Calculated properties

According to PBEsol, Ba3ZrTi2O9 in P4mm (-3.6% biaxial strain in the (001) plane) has an energy difference ΔE with respect to the unstrained lattice of 27.69 meV per atom and a mean in-plane normal stress in the tension-positive convention of -8.297 GPa.
At the LDA level, VSnS4 in C2/m, no. 12 shows a density of electronic states g(E) within roughly 0.2 eV on either side of the Fermi level of 0.527 states/eV per atom, an electron spin polarization in an energy window around E_F of 17.12 % and a largest on-site spin moment of 0.321 Bohr magnetons.
According to EAM (force field), ZrGa2-type TiAl2 (-3.6% (001) biaxial strain, out-of-plane dimension fixed) (remark: without LO-TO splitting) has a maximum zone-center phonon frequency (no LO-TO splitting) of 454 cm-1.
At the PBEsol level, Ti3Al5 in Pmmm, no. 47 (+2% [100] uniaxial strain) shows a unit-cell parameter a of 3.965 Å, a length of lattice vector b of 3.981 Å, a length of lattice vector c of 8.017 Å, a theoretical density of 3.654 g/cc, a mean distance to the closest neighbouring atom of 2.757 Å and a smallest first-neighbour distance of aluminum of 2.739 Å.
At the PET-MAD-S 1.6 (machine-learned potential) level, SrPbNb2O6 in P4/mmm, no. 123 (uniaxial strain ∥ [001]: +2%, transverse dimensions constant) shows an energy difference ΔE with respect to the unstrained lattice of 5.407 meV per atom and a uniaxial stress (tension positive) of 6.292 GPa.
According to r²SCAN, GaAlN2 in R3m, no. 160 has a volume per atom of 11 A^3/atom.
At the HSE03 level, Al3InN4 in I4/mmm shows a theoretical band-gap energy of 3.3 eV.
According to LDA, MnCoNi6 in P4/mmm (+0.8% biaxial strain in the (001) plane) has a net spin moment of 1.1 μB/atom.
At the PBE level, BiAlPAs in P3m1, no. 156 shows a minimum optical phonon frequency ω_min at the Γ point (imaginary modes negative) of 41.94 cm-1.
According to PET-OMat-S (machine-learned potential), Zn3STe2 in P3m1 has an incompressibility of 48 GPa.
At the PBE+U level, Ca2CoCrO5 in Cc shows a formation energy of -2.5 eV atom⁻¹.
According to vdW-DF-C09, InGa3Al2As6 in P3m1, no. 156 has a theoretical direct band gap of 0.343 eV.